Calculated properties

## clean Ru(0001) surface, reaction [C2H2N3]H* + Ru(EtCp)2 → [C2H2N3]Ru(EtCp)* + EtCpH (Ru(EtCp)2 = bis(ethylcyclopentadienyl)ruthenium) at a full inhibitor layer of 1,2,4-triazole (bound by triazole → C2H3N3*; 3.8 per nm²), less one molecule per cell,, in-plane cell area 1.57 nm², pressure of the gas 10 Pa
transition-state theory on optB88-vdW//r2SCAN+rVV10 results
remark: not checked against measurements; an unconfirmed saddle; the separated products may be too high; with estimated vibrations
log10 of the net rate per site in s⁻¹, ignoring competing reactions (150 °C): -14.6
log10 of the net rate per site in s⁻¹, ignoring competing reactions (250 °C): -12.1
log10 of the net rate per site in s⁻¹, ignoring competing reactions (350 °C): -10.4

## clean Mo(110) surface, reaction MoCl5 → MoCl4* + Cl* at a full inhibitor layer of butanal (bound by butanal → C4H7O* + ½ H2; 5.9 per nm²), less one molecule per cell,, in-plane cell area 1.54 nm², pressure of the gas 10 Pa
transition-state theory on rev-vdW-DF2//r2SCAN+rVV10 results
remark: not checked against measurements; each molecule is taken to wait as the bound ion; from a constrained structure, not a true saddle; other bonds change too; the adsorbed precursor is ionized, so this holds only at about one per cell; the inhibitors move aside, over an unknown barrier; the product can fall back, so it assumes a further step that takes 1 s; the top may be a constrained point on the way into the layer; with estimated vibrations
log10 of the net rate per site in s⁻¹, ignoring competing reactions (250 °C): -1.6
log10 of the net rate per site in s⁻¹, ignoring competing reactions (400 °C): -1.4
log10 of the net rate per site in s⁻¹, ignoring competing reactions (550 °C): -2.4

## amorphous Ta₂O₅ film surface with an areal OH density of 4.7/nm², reaction O-H* + MoO2Cl2 → O-MoOCl2(OH)*, in-plane cell area 1.27 nm², pressure of the gas 10 Pa
transition-state theory on rev-vdW-DF2//r2SCAN+rVV10 results
remark: this method missed its lab check on sticking probabilities; a lower path may exist; a proton moves first, over the path's highest saddle; includes a surface proton's move; one patch of a glass that a learned potential made; other bonds change too; the product can fall back, so it assumes a further step that takes 1 s; the slab has a lower form
log10 of the net rate per site in s⁻¹, ignoring competing reactions (150 °C): 1.5
log10 of the net rate per site in s⁻¹, ignoring competing reactions (250 °C): 0.8
log10 of the net rate per site in s⁻¹, ignoring competing reactions (350 °C): -1.4
log10 of the net rate per site in s⁻¹, ignoring competing reactions (450 °C): -3.1

## methylated a-SiO₂ slab modeling SiOCH, bearing 2.8 Si-CH₃ groups and 1.4 OH groups per nm², reaction C-H* + RuO4 → C-(RuO4·H)* at a full inhibitor layer of pivalic acid (bound by tBuCOOH + OH* → C5H9O2* + H2O; 0.7 per nm²), in-plane cell area 1.45 nm², pressure of the gas 10 Pa
transition-state theory on rev-vdW-DF2//r2SCAN+rVV10 results
remark: not checked against measurements; one patch of a glass that a learned potential made; the slab may have a lower form; with estimated vibrations
log10 of the net rate per site in s⁻¹, ignoring competing reactions (150 °C): -10.8
log10 of the net rate per site in s⁻¹, ignoring competing reactions (250 °C): -9.1
log10 of the net rate per site in s⁻¹, ignoring competing reactions (350 °C): -9.6

## amorphous Al₂O₃ film surface with an areal OH density of 7.2/nm², reaction CF3C2H4SH → C3H4F3S* + H* (by S-H scission), in-plane cell area 1.11 nm², pressure of the gas 10 Pa
transition-state theory on r2SCAN+rVV10 results
remark: this method missed its lab check on sticking probabilities; a lower path may exist; one patch of a glass that a learned potential made; the product can fall back, so it assumes a further step that takes 1 s; the slab has a lower form; with estimated vibrations
log10 of the net rate per site in s⁻¹, ignoring competing reactions (150 °C): -9.3
log10 of the net rate per site in s⁻¹, ignoring competing reactions (250 °C): -10.4
log10 of the net rate per site in s⁻¹, ignoring competing reactions (350 °C): -11.1
log10 of the net rate per site in s⁻¹, ignoring competing reactions (450 °C): -11.6

## clean W(110) surface, reaction [C4H3N]H* + Hf(NMe2)4 → [C4H3N]Hf(NMe2)3* + HNMe2 (Hf(NMe2)4 = tetrakis(dimethylamido)hafnium) at a full inhibitor layer of pyrrole (bound by pyrrole → C4H4N* + ½ H2; 4.7 per nm²), in-plane cell area 1.48 nm², pressure of the gas 10 Pa
transition-state theory on r2SCAN+rVV10 results
remark: not checked against measurements; an unconfirmed saddle; with estimated vibrations
log10 of the net rate per site in s⁻¹, ignoring competing reactions (150 °C): -6.9
log10 of the net rate per site in s⁻¹, ignoring competing reactions (250 °C): -6.9
log10 of the net rate per site in s⁻¹, ignoring competing reactions (350 °C): -6.8

## amorphous Si3N4 with 4.3 NH2 and 4.3 NH per nm², reaction N-H* + Ru(EtCp)(dmpd) → N-Ru(dmpd)* + EtCpH (Ru(EtCp)(dmpd) = (2,4-dimethylpentadienyl)(ethylcyclopentadienyl)ruthenium) at a full inhibitor layer of acetic acid (bound by AcOH + NH2* → C2H3O2* + NH3; 4.3 per nm²), 1.16 nm² cell, gas at 10 Pa
transition-state theory on optB88-vdW//r2SCAN+rVV10 results
remark: not checked against measurements; a spectator ligand has slipped on or left its metal; its edge-sharing tetrahedra may be unusually reactive; one patch of a glass that a learned potential made; the slab has a lower form; with estimated vibrations
log10 of the net rate per site in s⁻¹, ignoring competing reactions (150 °C): -28.1
log10 of the net rate per site in s⁻¹, ignoring competing reactions (250 °C): -23.2
log10 of the net rate per site in s⁻¹, ignoring competing reactions (350 °C): -19.9

## clean TiN(100) surface, reaction [C2H5O]* + MoCl5 → Cl* + [C2H5O]MoCl4 at a full inhibitor layer of ethanol (bound by EtOH → C2H5O* + ½ H2; 6.7 per nm²), in-plane cell area 1.78 nm², pressure of the gas 10 Pa
transition-state theory on optB88-vdW//r2SCAN+rVV10 results
remark: not checked against measurements; each molecule is taken to wait as the bound ion; from a constrained structure, not a true saddle; the adsorbed precursor is ionized, so this holds only at about one per cell; the separated products may be too high; with estimated vibrations
log10 of the net rate per site in s⁻¹, ignoring competing reactions (250 °C): -9.7
log10 of the net rate per site in s⁻¹, ignoring competing reactions (400 °C): -7.7
log10 of the net rate per site in s⁻¹, ignoring competing reactions (550 °C): -6.7

## clean Cu(111) surface, reaction BuNH2 → C4H10N* + H* (by C-H scission; BuNH2 = butylamine), in-plane cell area 0.88 nm², pressure of the gas 10 Pa
transition-state theory on optB88-vdW//r2SCAN+rVV10 results
remark: r2SCAN+rVV10 missed its lab check on sticking probabilities; assumes that the H is carried off; the product is barely a minimum
log10 of the net rate per site in s⁻¹, ignoring competing reactions (150 °C): -1.1
log10 of the net rate per site in s⁻¹, ignoring competing reactions (250 °C): -0.8
log10 of the net rate per site in s⁻¹, ignoring competing reactions (350 °C): -0.6
log10 of the net rate per site in s⁻¹, ignoring competing reactions (450 °C): -0.5

## amorphous HfO₂ film surface with an areal OH density of 6.7/nm², reaction Mo(C6H6)2 → Mo(C6H6)* + C6H6, in-plane cell area 1.19 nm², pressure of the gas 10 Pa
transition-state theory on rev-vdW-DF2//r2SCAN+rVV10 results
remark: this method missed its lab check on sticking probabilities; a lower path may exist; a structure isn't fully relaxed; one patch of a glass that a learned potential made; the saddle covers only part of the step; the saddle may be that of another motion
log10 of the net rate per site in s⁻¹, ignoring competing reactions (150 °C): -8.5
log10 of the net rate per site in s⁻¹, ignoring competing reactions (250 °C): -6.8
log10 of the net rate per site in s⁻¹, ignoring competing reactions (350 °C): -5.7
log10 of the net rate per site in s⁻¹, ignoring competing reactions (450 °C): -4.8

## amorphous TiO₂ film surface with an areal OH density of 4.1/nm², reaction OH* + AcOH → OAc* + H2O (AcOH = acetic acid), in-plane cell area 1.46 nm², pressure of the gas 10 Pa
transition-state theory on rev-vdW-DF2//r2SCAN+rVV10 results
remark: this method missed its lab check on sticking probabilities; one patch of a glass that a learned potential made
log10 of the net rate per site in s⁻¹, ignoring competing reactions (150 °C): 4.5
log10 of the net rate per site in s⁻¹, ignoring competing reactions (250 °C): 4.5
log10 of the net rate per site in s⁻¹, ignoring competing reactions (350 °C): 4.4
log10 of the net rate per site in s⁻¹, ignoring competing reactions (450 °C): 4.4